[DFT (PBEsol)] PdRhFe [P4/nmm, No. 129], (100) face, 4.0 Å thick film: net magnetization = 1.26 Bohr magnetons per atom
[DFT (PBEsol)] Fe3Co2Ni [P4mm], (110) surface, 5.2 Å film: net magnetization = 2.09 Bohr magnetons per atom